Simulation summary

Q: What does DFT-r2SCAN give for Br in an interstitial position in cubic PtAl2 (space group Fm-3m) (lowest-energy site, Br kicks out Pt and occupies its site, Br coordinated by 8 Al and 1 Pt, host Pt displaced off-lattice)?
A: The shortest Br-Al distance is 2.69 Å, the shortest Br-Pt distance is 3.42 Å and the distance of Br from the nearest ideal Pt site (a vacated one) is 0.50 Å.

Task: estimate the DFT-r2SCAN result for Br in an interstitial position in cubic AuAl2 (space group Fm-3m) (bromine in its most stable position, adjacent to 4 Al and 1 Au, with off-site displacement of host Au).
Answer: shortest Br-Al distance 2.64 Å, shortest Br-Au distance 3.20 Å and distance of Br from the nearest ideal Au site (a vacated one) 0.76 Å